Simulation summary

Li₈Ba₂Bi₃Sb in Pm, monoclinic by DFT-HSE06 (remark: doubtful: it includes the strain energy of another functional's geometry) → formation energy referenced to the R3̄m phases of Li₄BaBi₂ and Li₄BaSb₂ 0.789 meV atom⁻¹